{"formula": "Zr6PdPt", "sg": "I4/mmm", "xc": "DFT-r2SCAN", "electrons per atom (filled shells, Zr 4d)": 3.1, "band centre from the Fermi level (filled shells, Zr 4d) [eV]": -1.63, "electrons per atom (filled shells, Pd 4d)": 9.2, "band centre from the Fermi level (filled shells, Pd 4d) [eV]": -3.79, "electrons per atom (filled shells, Pt 5d)": 8.9, "band centre from the Fermi level (filled shells, Pt 5d) [eV]": -4.16}
{"formula": "PtRa2H4", "sg": "I4/mmm", "xc": "DFT-r2SCAN", "energy above hull [meV/atom]": 0.0, "cohesive energy [eV/atom]": 3.18, "density [g/cm³]": 8.11, "formation energy with spin-orbit coupling [eV/atom]": -0.603}
{"formula": "C16H20Co3N14O12", "sg": "P-1", "xc": "DFT-HSE06", "theoretical least direct gap [eV]": 2.79}
{"formula": "GaZnNb", "sg": "P4/nmm", "xc": "DFT-r2SCAN", "permittivity at 633 nm (ε1)": 7.0, "permittivity at 633 nm (ε2)": 21}